Calculated properties

| Crystal | Symmetry | Functional | Result |
|---|---|---|---|
| YAuF6 | P4/ncc | r2SCAN+rVV10 | theoretical E<sub>g</sub>^dir 2.71 eV |
| scandium ruthenium molybdenum oxide ScRuMoO<sub>6</sub> | C2 | r2SCAN meta-GGA | volume 11.2 Å³/atom |
| intermetallic PtIn<sub>3</sub>(031) surface | Immm | r2SCAN meta-GGA | surface energy σ 0.79 J m-2 |
| Ca<sub>4</sub>P<sub>2</sub>Te(321) surface | I-42d | r2SCAN meta-GGA | surface energy σ 0.70 J m-2 |